w-aluminium nitride, Si$_\text{Al}$-S$_\text{N}$ pair, charge +1, Cs symmetry, atom: the defect's Si, with 3 N and 1 S as neighbours; DFT-r2SCAN; on-site force constant (stiffest axis, with all other atoms held) 31.4 eV/Å²; on-site force constant (middle axis, with all other atoms held) 29.6 eV/Å²; on-site force constant (softest axis, with all other atoms held) 17.2 eV/Å²
ferroelectric orthorhombic hafnium dioxide, H$_\text{i}$-Zr$_\text{Hf}$ pair, charge -1, C1 symmetry, atom: the defect's H, with 2 Hf, 1 Zr and 5 O as neighbours; DFT-r2SCAN; on-site force constant (stiffest axis, with all other atoms held) 8.98 eV/Å²; on-site force constant (middle axis, with all other atoms held) 6.51 eV/Å²; on-site force constant (softest axis, with all other atoms held) 4.19 eV/Å²; harmonic zero-point energy with H less that with D 71 meV
4H-SiC (P63mc), Mg on Si's site next to vanadium (V, which isn't a vacancy) on Si's site, 4H polytype, charge +1, Cs symmetry, atom: the defect's Mg, with 4 C as neighbours; DFT-r2SCAN; on-site force constant (stiffest axis, with all other atoms held) 12.5 eV/Å²; on-site force constant (middle axis, with all other atoms held) 10.7 eV/Å²; on-site force constant (softest axis, with all other atoms held) 8.16 eV/Å²
rutile GeO2 (P42/mnm), Al on Ge's site next to N on O's site, charge +4, C1 symmetry, atom: the defect's Al, with 4 O as neighbours; DFT-r2SCAN (remark: the defect has a further local mode, which wasn't calculated; further local modes may be missing); on-site force constant (stiffest axis, with all other atoms held) 42.9 eV/Å²; on-site force constant (middle axis, with all other atoms held) 31.1 eV/Å²; on-site force constant (softest axis, with all other atoms held) 15.2 eV/Å²
β-gallia, Si$_\text{Ga}$-Mg$_\text{Ga}$ pair, charge 0, at a 6-fold site of Ga and a 4-fold site of Ga, C1 symmetry, atom: the defect's Si, with 4 O as neighbours; DFT-r2SCAN; on-site force constant (stiffest axis, with all other atoms held) 47.0 eV/Å²; on-site force constant (middle axis, with all other atoms held) 41.2 eV/Å²; on-site force constant (softest axis, with all other atoms held) 36.9 eV/Å²
cubic diamond (carbon), S$_\text{C}$-S$_\text{C}$ pair, charge +2, C3v symmetry, atom: the defect's S with the shorter distance to its nearest C, with 3 C and 1 S as neighbours; DFT-r2SCAN; on-site force constant (stiffest axis, with all other atoms held) 64.5 eV/Å²; on-site force constant (middle axis, with all other atoms held) 63.0 eV/Å²; on-site force constant (softest axis, with all other atoms held) 28.8 eV/Å²
BN (F-43m), vacancy of N next to interstitial H, charge 0, C3v symmetry, atom: the defect's H, with 1 B as neighbours; DFT-r2SCAN; on-site force constant (stiffest axis, with all other atoms held) 36.3 eV/Å²; on-site force constant (middle axis, with all other atoms held) 4.48 eV/Å²; on-site force constant (softest axis, with all other atoms held) 4.35 eV/Å²; harmonic zero-point energy with H less that with D 93 meV
cubic yttrium(III) oxide (Ia-3), Vac$_\text{O}$-Al$_\text{Y}$ pair, charge 0, C1 symmetry, atom: the defect's Al, with 3 O as neighbours; DFT-r2SCAN; on-site force constant (stiffest axis, with all other atoms held) 15.6 eV/Å²; on-site force constant (middle axis, with all other atoms held) 14.3 eV/Å²; on-site force constant (softest axis, with all other atoms held) 8.54 eV/Å²
zinc-blende boron monoarsenide, H$_\text{i}$-C$_\text{As}$ pair, charge -1, C3v symmetry, atom: the defect's H, with 1 B as neighbours; DFT-r2SCAN (remark: further local modes may be missing); on-site force constant (stiffest axis, with all other atoms held) 15.9 eV/Å²; on-site force constant (middle axis, with all other atoms held) 2.76 eV/Å²; on-site force constant (softest axis, with all other atoms held) 2.76 eV/Å²; harmonic zero-point energy with H less that with D 67 meV